DFT results

Compound & Space group & System & Theory & Result \\
\hline
HfZr2N3 & P-3m1 & (10-10) surface, thickness t = 5.5 Å & vdW-DF-C09 & mean density of states in a window of roughly ±0.2 eV centred on E_F 0.507 states/eV per atom \\
Li3N (lithium nitride) & P6/mmm & (11-20) surface, thickness t = 12.6 Å & PET-MAD-S 1.6 (machine-learned potential) & surface energy γ 0.9 J/m² \\